DFT results

orthorhombic La3NiRu [Pmmn, No. 59] | r2SCAN meta-GGA | 5d-projected electron count per La site in the occupied bands 2.3 | centre of gravity of the occupied La 5d states with respect to the Fermi energy -1.68 eV | 4f-projected electron count per La site in the occupied bands 0.2 | centre of gravity of the occupied La 4f states with respect to the Fermi energy -1.43 eV | 3d-projected electron count per Ni site in the occupied bands 8.8 | centre of gravity of the occupied Ni 3d states with respect to the Fermi energy -1.76 eV
CaCO3 [P321] | r2SCAN meta-GGA | average atomic basin volume of calcium from Bader analysis 12.1 Å3 | average atomic basin volume of carbon from Bader analysis 3.3 Å3 | average atomic basin volume of oxygen from Bader analysis 15.4 Å3
monoclinic Ba4GdCo3O12 [Cm, No. 8] | HSE06 hybrid DFT | calculated minimum vertical gap between the valence and conduction bands 1.93 eV
rhombohedral Fe6Si [R-3m, No. 166] | r2SCAN meta-GGA | average partial charge on iron by Bader partitioning 0.05 e | average partial charge on silicon by Bader partitioning -0.28 e
orthorhombic BaCa2Zr2O7 [Imm2, No. 44] | r2SCAN meta-GGA | ΔEf -3.4 eV per atom
tetragonal PtHg [P4/mmm, No. 123] | r2SCAN meta-GGA (remark: metallic, and in good metals electrons carry most of the heat) | Wiedemann–Franz electronic thermal conductivity at 300 K 160 W m-1 K-1 | Pugh's ductility index (B/G) 4.49 | longitudinal sound velocity vL 3.37 km/s | S-wave velocity VS 1.40 km/s | Debye-averaged speed of sound 1.58 km/s | Debye temperature TD 181 K | minimum lattice thermal conductivity κ_min 0.51 W m-1 K-1 [lab value: PtHg (tetragonal, P4/mmm): Debye temperature 206 K (from recoil-free fraction, in two-phase PtHg/Hg2Pt sample, 199Hg Mössbauer spectroscopy)]
trigonal EuPa2O6 [P-3m1, No. 164] | r2SCAN meta-GGA | density of states at the Fermi level with spin-orbit coupling 0.90 per eV per atom
tetragonal MgBeS2 [I-42d, No. 122] | r2SCAN meta-GGA | absolute value of the nuclear quadrupole coupling constant of beryllium 0.041 MHz | highest nuclear quadrupole resonance frequency of beryllium 0.020 MHz | principal EFG component Vzz at the S site -2.87 ×10²¹ V/m² | EFG asymmetry parameter η at the S site 0.78 | absolute value of the nuclear quadrupole coupling constant of sulfur 4.82 MHz | highest nuclear quadrupole resonance frequency of sulfur 2.64 MHz
monoclinic Li3LaY2Se6 [C2/m, No. 12] | HSE06 hybrid DFT | calculated minimum vertical gap between the valence and conduction bands 2.94 eV | calculated electronic band gap Eg with SOC included 2.35 eV
tetragonal Pd2Ag2Zn [I4/mmm, No. 139] | r2SCAN meta-GGA | principal EFG component Vzz at the Pd site 2.36 ×10²¹ V/m² | EFG asymmetry parameter η at the Pd site 0.00 | absolute value of the nuclear quadrupole coupling constant of palladium 37.6 MHz | highest nuclear quadrupole resonance frequency of palladium 11.3 MHz | principal EFG component Vzz at the Ag site -0.36 ×10²¹ V/m² | EFG asymmetry parameter η at the Ag site 0.00
orthorhombic Cs3LiP2O7 [C222_1, No. 20] | r2SCAN meta-GGA | ΔEf -2.5 eV per atom
tetragonal Y2Mg2Ag [I4/mmm, No. 139] | r2SCAN meta-GGA | smallest magnesium–magnesium separation d_min 3.06 Å | nearest-neighbour Y–Ag distance 3.11 Å